First-principles data

rev-vdW-DF2 gives Ru(EtCp)(dmpd) adsorbed on Ru(0001) precovered with 1.3 dmpd per nm² (1.59 nm² cell, dmpd: 2,4-dimethylpentadienyl) a d_max(Ru-C) within the adsorbate of 2.23 Å and a length of the longest C-C bond within the adsorbed species of 1.53 Å.